## LiSb$_3$O$_4$Br$_2$ [Amm2], lattice fixed to that of LiSb$_3$O$_4$Cl$_2$
PBEsol results
remark: without LO-TO splitting
highest phonon wavenumber at q = 0 (without LO–TO splitting): 557 cm⁻¹

## Ta-W compound TaW [P4/nmm]
r2SCAN results
cell parameter a: 3.211 angstrom
unit-cell edge length c: 6.555 angstrom
density: 17.92 g cm⁻³
mean nearest-neighbour distance: 2.774 angstrom

## Ni-Pd-Zn compound NiPd$_2$Zn [Fm$\bar{3}$m], lattice fixed to that of NiAu$_2$Zn
HSE06 results
mean density of states in a window of roughly ±0.2 eV centred on E$_F$: 0.621 states/eV per atom
spin polarization P close to the Fermi level: -79.72 %
largest local magnetic moment (spin contribution): 1.139 μ_B

## PbSnSi$_2$O$_8$ [Cmm2]
PET-MAD-S 1.6 (machine-learned potential) results
bulk elastic modulus: 213 GPa

## Au-Ag-In compound Au$_2$AgIn [I4/mmm]
HSE06 results
remark: doubtful: it includes the strain energy of another functional's geometry
E$_{form}$: -0.14 eV atom⁻¹

## Ti-Co compound Ti$_2$Co [I4/mcm]
WC results
mean density of states in a window of roughly ±0.4 eV centred on E$_F$: 1.328 states/eV per atom

## Au$_2$SnSb (gold tin antimonide) [R$\bar{3}$m]
HSE06 results
E$_{form}$: -0.01 eV atom⁻¹

## Mg$_2$SrAsP [P3m1], 1:1 superlattice
PET-MAD-S 1.6 (machine-learned potential) results
V/N: 24.1 Å3/atom

## W-Rh compound WRh$_2$ [Cmcm]
PBEsol+DMFT results
long-time d-shell moment in the paramagnet (maximum over sites): 0.074 μ_B
largest instantaneous d-electron local moment: 1.272 μ_B
m*/m$_{band}$: 1.094

## β-ZrSi
HISS results
remark: doubtful
⟨v$_F$⟩: 5.865 10⁵ m/s

## Y-Sc-Sn compound YScSn$_2$ [Amm2]
PBEsol results
E$_{form}$: -0.75 eV atom⁻¹

## ZnMgGeO$_4$ [Cmc2$_1$]
PBEsol results
E$_{form}$: -1.90 eV atom⁻¹